First-principles data

TASK predicts that GaSeS [Pmna] has an effective mass of electrons of 1.00 mₑ.
GAM predicts that Rb₂SnCl₄Br₂ [I4/mmm] has an effective mass of electrons of 0.46 mₑ.
GGA-PBEsol gives CsRbH₄As₂ [Pm] an effective mass of electrons of 0.31 mₑ.
LDA gives Li3ClI2 [Imm2] an effective mass of electrons of 0.38 mₑ.
MVS gives Cd3AlGa2Sb3Te3 [Cm] an effective mass of electrons of 0.12 mₑ.
GGA-PBEsol gives KZnHgAlS₄ [C2] an effective mass of electrons of 0.24 mₑ.
r²SCAN gives K₂LaYTe₄ [P2/m] (remark: doubtful) an effective mass of electrons of 0.54 mₑ.
GGA-PBEsol gives Sr₂As₂O₂Se₃ [C2/m] (remark: doubtful) an effective mass of electrons of 0.29 mₑ.
HISS gives KGaPo₂ [I4/mcm] an effective mass of electrons of 0.25 mₑ.
GGA-PBEsol predicts that Ca2Ag2SeTeF2 [P4mm] has an effective mass of electrons of 0.23 mₑ.
LDA predicts that Sc3H2FBr3I3 [Cm] (remark: doubtful) has an effective mass of electrons of 1.83 mₑ.
rVV10 gives La₂I₅Br [Amm2] an effective mass of electrons of 1.45 mₑ.
LDA predicts that RbGeSbBr₆ [P312] has an effective mass of electrons of 0.58 mₑ.
LDA gives LiNbOsGe [F4̄3m] (remark: doubtful: the gap is so narrow that the bands may be inverted) an effective mass of electrons of 0.33 mₑ.
GGA-PBEsol predicts that LaPdSb [F4̄3m] has an effective mass of electrons of 0.42 mₑ.
SCAN+rVV10 gives MgZnSe2 [R-3m] an effective mass of electrons of 0.23 mₑ.
AM05 gives Mg₂Hf₂GeO₈ [C2] (remark: doubtful) an effective mass of electrons of 0.82 mₑ.
GGA-PBEsol gives NaCd2InSeS3 [Cm] an effective mass of electrons of 0.16 mₑ.
GGA-PBEsol predicts that BaAl₂Se₄ [I4/m] has an effective mass of electrons of 0.47 mₑ.
optB88-vdW predicts that LaAgCdP₂ [P3m1] (remark: doubtful) has an effective mass of electrons of 0.15 mₑ.
GGA-PBEsol predicts that CaCd₂Ga₂N₄ [Cm] (remark: doubtful: the gap is so narrow that the bands may be inverted) has an effective mass of electrons of 0.10 mₑ.
HSE gives Rb2CaMgBi2 [P-4m2] an effective mass of electrons of 0.11 mₑ.
r²SCAN gives Li2CaMgBr6 [R3] an effective mass of electrons of 0.35 mₑ.
SCAN predicts that Ba2Mg2P2O [I4/mmm] has an effective mass of electrons of 0.25 mₑ.